Simulation summary

Sr8N4F3 (C2/m, no. 12) by r2SCAN → nearest neighbours (Sr–N) 2.50 Å, nearest neighbours (Sr–F) 2.65 Å
Ba3Al4O9 (P-1, no. 2), Cl(O) defect, Wyckoff 2i, x = 0.04, y = 0.79, z = 0.37, growth conditions giving the defect its lowest formation energy by r²SCAN with HSE06 band edges (remark: further charges may be stable) → formation energy with Fermi level in mid gap 0.50 eV
CaMn3N3 (P2_1/m, no. 11) by r²SCAN + SOC → magnetic anisotropy constant 0.17 MJ/m³, magnetic anisotropy energy 0.029 meV per magnetic atom
Bi2Se3/GeI2 vdW heterojunction by r²SCAN+rVV10 with HSE06 band edges (remark: this method failed a lab check: barrier for holes) → hole barrier from the lower sheet into the upper -0.001 eV
In2BiAs (P-4m2, no. 115) by r²SCAN+rVV10 → states at Fermi level with spin-orbit coupling 0.02 per eV per atom
Co3ZnAl4 (P4/mmm) by r²SCAN + SOC → magnetic anisotropy constant 0.034 MJ/m³, magnetic anisotropy energy 0.0069 meV per magnetic atom
Ni2PtAu (Pmmm, no. 47) by r2SCAN → field gradient Vzz (Pt) 5.88 ×10²¹ V/m², field gradient's asymmetry (Pt) 0.68
Ag3OsF8 (P2, no. 3) by r²SCAN+rVV10 → sizes of spin moments (with spin-orbit coupling, Os) 1.32 μB
ScInO3 (R-3, no. 148), Sc(i) defect, at the chemical potential limit most favorable to the defect by r²SCAN with HSE06 band edges (remark: further charges may be stable) → formation energy with Fermi level in mid gap 1.38 eV
Y2MnRu3 (R-3m) by r2SCAN → shear modulus 27.5 GPa, Young's modulus 77.1 GPa, universal anisotropy index 1.8
MgIr4Zn2Ge (P4/mmm, no. 123) by r2SCAN → quadrupole coupling size (Ir) 88.2 MHz, highest NQR line (Ir) 49.2 MHz
Al8SbAs7 (F-43m), Mg on Al's site, site 16e at 0.13 0.13 0.13 by DD-RSH-CAM (remark: further charges may be stable) → transition level above valence band (0/-1) 0.52 eV, transition level below conduction band (0/-1) 1.28 eV
RbLiOsCl6 (P312, no. 149), 189Os Mössbauer resonance by r²SCAN+rVV10 → quadrupole coupling (Os) -28.75 mm/s, field gradient Vzz (Os) -40.4 ×10²¹ V/m², field gradient's asymmetry (Os) 0.00
La8S (P-62m, no. 189) by r2SCAN → field gradient's asymmetry (S) 0.00
Sc4PtCu3 (R-3m, no. 166) by r2SCAN → field gradient Vzz (Pt) -0.95 ×10²¹ V/m², field gradient's asymmetry (Pt) 0.00
TaVO5 (P21/c), W on Ta's site, site 4e at 0.06 0.25 0.36, in the growth that favours it most by r²SCAN with HSE06 band edges (remark: further charges may be stable) → formation energy with Fermi level at valence band top (charge +1) -2.76 eV
TiP3TeO12 (R3c) by r2SCAN → bulk over shear modulus 2.11
Ba7Bi(BO3)6 (R-3) by r2SCAN → energy above hull 0.0 meV/atom, cohesive energy 6.11 eV/atom, formation energy with spin-orbit coupling -2.816 eV/atom
Os2Si3 (Pbcn), N on Si's site, site 8d at 0.13 0.4 0.4 by HSE06 → transition level above valence band (+1/0) 0.68 eV, transition level below conduction band (+1/0) 0.74 eV, transition level above valence band (0/-1) 0.81 eV, transition level below conduction band (0/-1) 0.62 eV, transition level above valence band (-1/-3) 0.88 eV, transition level below conduction band (-1/-3) 0.55 eV
n = 2 Ruddlesden–Popper Sr3Ti2O7, using the r²SCAN-relaxed structure by G₀W₀@r²SCAN, plus r²SCAN's shift by spin-orbit coupling → calculated least direct gap 3.97 eV
Cs8Au3I4 (C2/m, no. 12) by r²SCAN+rVV10 shifted to the HSE06 gap → refractive index at 589 nm (at 19° from a) 1.80, refractive index at 589 nm (at 64° from c) 1.90
MoMn2GaN (P4/mmm, no. 123) by r²SCAN + SOC → magnetic anisotropy constant 0.26 MJ/m³, magnetic anisotropy energy 0.052 meV per magnetic atom
La3Pd3Au (C2/m, no. 12), 197Au Mössbauer resonance by r2SCAN → quadrupole splitting (Au) 2.51 mm/s, field gradient Vzz (Au) 20.8 ×10²¹ V/m², field gradient's asymmetry (Au) 0.95
Y2Cr2C3 (C2/m) by r2SCAN → states at the Fermi level 0.33 per eV per atom